crystal  case  functional  Rh-P distance in the transition state (breaking bond) [Å]  magnitude of the transition state's imaginary frequency (rigid slab) [cm-1]  net Bader charge on the adsorbate in the transition state [e]  zero-point correction to the forward barrier [eV]
decomposition of *RhH(PF₃)₄ to *RhH(PF₃)₃ and *PF₃ on NH-modified Rh(111) (NH coverage 5.7 nm⁻²)  1.57 nm² cell  rev-vdW-DF2  2.79  109  -0.83  -0.01